Calculated properties

the PdPt4Ti5 (110) surface in P4/mmm (5.9 Å film) was studied in r²SCAN, where its mean distance to the nearest neighbour equals 2.615 Å, its distance between the film's outermost nuclei equals 4.502 Å and its shortest distance between two atoms equals 2.474 Å.

Within r²SCAN, the Zn2AuZr (110) surface in F-43m (4.5 Å film) is found to have a mean distance to the nearest neighbour of 2.768 Å, a distance between the film's outermost nuclei of 3.115 Å and a shortest distance between two atoms of 2.738 Å.

Within r²SCAN, the (100) surface of BaMnIrAs2 in I-4m2 (5.9 Å film) (remark: not the ground state) is found to have a mean distance to the nearest neighbour of 2.599 Å, a distance between the film's outermost nuclei of 4.905 Å and a shortest distance between two atoms of 2.351 Å.

The (001) surface of Ti2Ge in I4/mmm (14.3 Å film) was studied in r²SCAN, where its mean distance to the nearest neighbour equals 2.611 Å, its distance between the film's outermost nuclei equals 11.75 Å and its shortest distance between two atoms equals 2.599 Å.

the fluorite-type Al2Pt (311) surface (7.1 Å film) was studied in r²SCAN, where its mean distance to the nearest neighbour equals 2.463 Å, its distance between the film's outermost nuclei equals 5.967 Å and its shortest distance between two atoms equals 2.434 Å.

the AlSiCN (11-20) surface in P3m1 (10.8 Å film) was studied in HSE, where its mean distance to the nearest neighbour equals 1.804 Å, its distance between the film's outermost nuclei equals 9.310 Å and its shortest distance between two atoms equals 1.671 Å.

the TiSr2O3F2 (100) surface in P4/nmm (3.8 Å film) was studied in HSE, where its mean distance to the nearest neighbour equals 2.108 Å, its distance between the film's outermost nuclei equals 5.536 Å and its shortest distance between two atoms equals 1.746 Å.

the Au4Y2Mg3 (10-10) surface in P-3m1 (8.2 Å film) was studied in r²SCAN (remark: doubtful: the cells may differ in a second way, such as a distortion that only some of them made, so their differences needn't come from the stated change), where its mean distance to the nearest neighbour equals 2.793 Å, its distance between the film's outermost nuclei equals 6.172 Å and its shortest distance between two atoms equals 2.721 Å.

the BiRhCa (100) surface in Pnma (3.6 Å film) was studied in r²SCAN, where its mean distance to the nearest neighbour equals 2.640 Å, its distance between the film's outermost nuclei equals 2.903 Å and its shortest distance between two atoms equals 2.604 Å.

Within r²SCAN, the La2Sb (100) surface in Pnma (10.3 Å film) is found to have a mean distance to the nearest neighbour of 3.265 Å, a distance between the film's outermost nuclei of 9.711 Å and a shortest distance between two atoms of 3.201 Å.

Within r²SCAN, the Ag2PdY3 (11-20) surface in P-3m1 (5.0 Å film) is found to have a mean distance to the nearest neighbour of 2.838 Å, a distance between the film's outermost nuclei of 2.596 Å and a shortest distance between two atoms of 2.762 Å.

The (100) surface of Rb2PtTe2 in Immm (10.0 Å film) was studied in r²SCAN, where its mean distance to the nearest neighbour equals 2.970 Å, its distance between the film's outermost nuclei equals 8.267 Å and its shortest distance between two atoms equals 2.523 Å.

the Y2Te3 (001) surface in Fddd (12.9 Å film) was studied in HSE, where its mean distance to the nearest neighbour equals 2.994 Å, its distance between the film's outermost nuclei equals 11.01 Å and its shortest distance between two atoms equals 2.938 Å.

the Ni3Pt3Co (010) surface in Imm2 (5.4 Å film) was studied in GGA-PBEsol, where its mean distance to the nearest neighbour equals 2.484 Å, its distance between the film's outermost nuclei equals 3.733 Å and its shortest distance between two atoms equals 2.367 Å.

the Ag4Au5Ge (101) surface in P4/mmm (11.4 Å film) was studied in r²SCAN, where its mean distance to the nearest neighbour equals 2.781 Å, its distance between the film's outermost nuclei equals 11.50 Å and its shortest distance between two atoms equals 2.706 Å.

Within r²SCAN, the (10-11) surface of Pt3Zn2 in R-3m (4.8 Å film) is found to have a mean distance to the nearest neighbour of 2.489 Å, a distance between the film's outermost nuclei of 4.578 Å and a shortest distance between two atoms of 2.439 Å.

the Al5Ni2Co2Ru (110) surface in P4mm (4.1 Å film) was studied in GGA-PBEsol, where its mean distance to the nearest neighbour equals 2.443 Å, its distance between the film's outermost nuclei equals 2.267 Å and its shortest distance between two atoms equals 2.420 Å.

Within HSE, the ZnCd2SeTe2 (100) surface in Cmc21 (6.6 Å film) is found to have a mean distance to the nearest neighbour of 2.634 Å, a distance between the film's outermost nuclei of 4.605 Å and a shortest distance between two atoms of 2.569 Å.

the Cu8Rh (110) surface in I4/mmm (16.1 Å film) was studied in r²SCAN, where its mean distance to the nearest neighbour equals 2.503 Å, its distance between the film's outermost nuclei equals 14.34 Å and its shortest distance between two atoms equals 2.478 Å.

Within GGA-PBEsol, a (110) film of Ti3Sn (about 10 Å thick, with Pb for the outermost Sn) is found to have a mean distance to the nearest neighbour of 2.787 Å, a height between the outermost atoms of 8.781 Å and a distance from a replaced site to the nearest atom of the rest of the film of 2.954 Å.

A (10-10) thin film of LaLi3As2 (about 11 Å thick, with Cu for the outermost Li) was studied in GGA-PBEsol, where its mean distance to the nearest neighbour equals 2.521 Å, its height between the outermost atoms equals 9.741 Å and its distance from a replaced site to the nearest atom of the rest of the film equals 2.263 Å.

Within HSE06+D3, a sheet of Ti2SnPtSe8 in C2/m (2 layers) is found to have a mean distance to the nearest neighbour of 2.528 Å, a height between the outermost atoms of 9.440 Å and a mean spacing of the layers of 6.237 Å.

the TlCsF2 (010) surface in C2/m (8.3 Å film) was studied in HSE, where its mean distance to the nearest neighbour equals 2.507 Å, its distance between the film's outermost nuclei equals 5.704 Å and its shortest distance between two atoms equals 2.306 Å.

the IrWO4 (010) surface in Cmmm (10.0 Å film) was studied in r²SCAN, where its mean distance to the nearest neighbour equals 1.962 Å, its distance between the film's outermost nuclei equals 9.117 Å and its shortest distance between two atoms equals 1.921 Å.

Within HSE, the perovskite GaYO3 (100) surface in Pnma (5.5 Å film) is found to have a mean distance to the nearest neighbour of 1.957 Å, a distance between the film's outermost nuclei of 4.581 Å and a shortest distance between two atoms of 1.869 Å.

the CdAg2SiS3Te (010) surface in Cm (11.8 Å film) was studied in HSE, where its mean distance to the nearest neighbour equals 2.326 Å, its distance between the film's outermost nuclei equals 11.59 Å and its shortest distance between two atoms equals 2.064 Å.

The (100) surface of CdHg2Zn2Te5 in C2 (10.0 Å film) was studied in HSE, where its mean distance to the nearest neighbour equals 2.616 Å, its distance between the film's outermost nuclei equals 10.03 Å and its shortest distance between two atoms equals 2.455 Å.

Within HSE, the MgBaO2 (100) surface in P4/nmm (11.8 Å film) is found to have a mean distance to the nearest neighbour of 2.162 Å, a distance between the film's outermost nuclei of 9.972 Å and a shortest distance between two atoms of 1.996 Å.

Within r²SCAN, the NbTiZr2N4 (11-20) surface in P-6m2 (6.1 Å film) is found to have a mean distance to the nearest neighbour of 2.063 Å, a distance between the film's outermost nuclei of 4.609 Å and a shortest distance between two atoms of 1.951 Å.

the Cu3Ni (11-20) surface in P-6m2 (3.7 Å film) was studied in GGA-PBEsol, where its mean distance to the nearest neighbour equals 2.389 Å, its distance between the film's outermost nuclei equals 2.406 Å and its shortest distance between two atoms equals 2.234 Å.

The (11-20) surface of Ti4SnC2Se in P-6m2 (8.0 Å film) was studied in r²SCAN, where its mean distance to the nearest neighbour equals 2.228 Å, its distance between the film's outermost nuclei equals 7.635 Å and its shortest distance between two atoms equals 2.034 Å.

the IrRu3Hf4 (100) surface in I4/mmm (6.8 Å film) was studied in r²SCAN, where its mean distance to the nearest neighbour equals 2.740 Å, its distance between the film's outermost nuclei equals 4.613 Å and its shortest distance between two atoms equals 2.674 Å.